Computed values

DFT-PBEsol predicts that monoclinic CuNpTe$_2$ in No. 14 has a theoretical density of 9.781 g cm⁻³, a mean NN distance of 2.681 Å, a b-axis lattice constant of 7.813 Å, a lattice parameter c of 7.555 Å, an angle β between the conventional lattice vectors a and c of 94.61 ° and a mean distance between the Te site and its first-shell neighbors of 2.861 Å.
DFT-PBEsol predicts that NbTi6Mo in P4/mmm has a theoretical density of 6.079 g cm⁻³, a mean NN distance of 2.740 Å, a lattice parameter along the a axis of 4.494 Å, a lattice parameter c of 6.437 Å and a mean Ti-site bond distance (CN = 8) of 2.765 Å.
rVV10 predicts that triclinic Ge$_6$H$_{16}$O$_4$P$_2$ in No. 2 has a theoretical density of 2.573 g cm⁻³, a mean NN distance of 1.448 Å, a lattice parameter along the a axis of 5.132 Å, a b-axis lattice constant of 7.080 Å, a lattice parameter c of 10.76 Å and a mean Ge-site bond distance (CN = 2) of 1.545 Å.
DFT-r2SCAN gives orthorhombic O$_9$Ta$_3$Y in No. 62 a theoretical density of 8.510 g cm⁻³, a mean NN distance of 1.990 Å, a lattice parameter along the a axis of 6.412 Å, a b-axis lattice constant of 7.572 Å, a lattice parameter c of 12.47 Å and a mean Y-site bond distance (CN = 9) of 2.436 Å.